First-principles data

| formula | symmetry | case | functional | remark | result |
|---|---|---|---|---|---|
| La6WO12 | R-3 | - | AMSET without the carriers' screening of phonons (r2SCAN's bands fitted to HSE06's, with spin-orbit coupling) | - | share of polar phonons in the pure crystal's scattering of electrons at 900 K 68 %; ratio of the best axis's peak power factor with electrons at 900 K by AMSET to the worst axis's at that doping 1.8; peak power factor with electrons at 900 K by AMSET along the best axis 0.3 μW/(cm K²); conductivity with 10¹⁹ electrons per cm³ at 900 K by AMSET 0.00 S/cm; mobility with 10¹⁹ electrons per cm³ at 900 K by AMSET 0.0 cm²/(V s) |
| Ba2Al | C2/m | - | optB86b-vdW | - | formation energy -0.11 eV/atom |
| Rb3Li2Sn9 | Immm | - | Eliashberg theory (on r2SCAN's linear response, with PBEsol's spin-orbit correction) | - | Sommerfeld coefficient γ in r2SCAN, with any correction for spin-orbit coupling 17.32 mJ/(mol K²); superconducting temperature by anisotropic Eliashberg theory in r2SCAN, with any correction for spin-orbit coupling 1.8 K; electron-phonon coupling λ 0.67; superconducting temperature by isotropic Eliashberg theory in r2SCAN, with any correction for spin-orbit coupling 1.8 K; spread of the superconducting gap over the Fermi surface in r2SCAN, with any correction for spin-orbit coupling 43 %; London penetration depth without defects in r2SCAN, with any correction for spin-orbit coupling 77 nm |
| Fe4Zn5 | I4/mmm | - | DFT (r2SCAN) | - | largest atomic moment 2.80 μB; magnetisation 1.07 T; size of the spin polarisation at Fermi level 30 %; lead of parallel spins over the best other order 15 meV per magnetic atom |
| BaSnGe3O9 | P-6c2 | (11-21)-oriented surface | DFT (r2SCAN) | perhaps lowered by a distortion | surface energy 1.32 J/m2 |
| Cd2SnGeP4 | I-4 | - | strained cells' levels (r2SCAN, without spin-orbit coupling) | - | holes' deformation potential 1.2 eV |
| Rb2PdF5 | P4/mmm | - | HSE06 with independent particles, at long wavelengths | - | long-wave birefringence by independent particles on HSE06's bands 0.295; long-wave refractive index by independent particles on HSE06's bands 1.64 |
| Mg2GaAsN4 | Pmn21 | - | DFT (r2SCAN) | - | density 4.40 g/cm³; energy above competing phases 14 meV/atom; cohesive energy 4.18 eV/atom |
| TlNbTeO6 | Ima2 | - | DFT (r2SCAN) | - | formation energy -1.80 eV/atom |
| Mg2Cd3TeS4 | Cmc21 | - | HISS | - | calculated band gap by HISS 2.92 eV; calculated excess of the least direct gap over the band gap by HISS 0.02 eV |
| Ba3Ag3In | Cmcm | - | DFT (r2SCAN) | - | volume 33.0 Å³/atom |
| diamond-cubic Ge | Fd-3m | - | DD-RSH-CAM with spin-orbit coupling | - | calculated excess of the least direct gap over the band gap by DD-RSH-CAM 0.12 eV |